First-principles data

[r2SCAN+U] Co3Mg2O8 (P-1): calculated band-gap energy = 1.52 eV
[r2SCAN's bands fitted to HSE06's (with spin-orbit coupling)] O4PbZr (P2/c), temperature: 900, bands: hse06, carriers: electrons, doping: 19: HSE06+SOC band gap of the bands used = 3.29 eV
[Boltzmann equation in r2SCAN, with Cs's mass set to 39.1] CsCu2Se4Ta (Ama2), temperature: 300, mass of: Cs, mass: 39.1: share of κ_lat due to interband phonon tunnelling at 300 K (r2SCAN, Boltzmann equation, mass substitution on one element) = 7.97 %, four-phonon scattering fraction for heat-carrying modes at 300 K from the Boltzmann transport equation with r2SCAN and an altered atomic mass for one element = 15.5 %, mean free path Λ_50 at which the normalized cumulative κ_lat reaches 0.5 (r²SCAN BTE, one element's mass modified, T = 300 K) = 15.9 nm, κ_ph,a (300 K, r2SCAN BTE, modified mass for one atomic species) = 0.66 W m⁻¹ K⁻¹, κ_L along b at 300 K (r2SCAN, phonon BTE, modified mass for one element) = 0.26 W m⁻¹ K⁻¹, c-axis lattice thermal conductivity at 300 K from the Boltzmann transport equation in r2SCAN with the atomic mass of one element altered = 1.48 W m⁻¹ K⁻¹
[r2SCAN meta-GGA] Sc2TeSe2 (Immm), (011) surface: valence band maximum below the vacuum level = 5.77 eV
[r2SCAN+rVV10] bismuth silicon oxide (I23): D_calc = 9.29 g/cc, energy relative to competing phases = -17 meV per atom, atomisation energy per atom = 4.33 eV atom⁻¹ [measured: density 9.2 g/cm³ (sillenite)]
[r2SCANh] GeSSe (I2_12_12_1): volume per atom = 26.1 Å³ per atom
[r2SCAN+rVV10] CuTe8Y4 (Pc): magnetization M = 0.00 Bohr magnetons per atom
[PBEsol, with the gap widened to HSE06's] AgAlHg2S4 (I-42m): high-frequency dielectric constant with the band gap corrected to the HSE06 value = 6.5, ε_static (E_g widened to the HSE06 value) = 14.3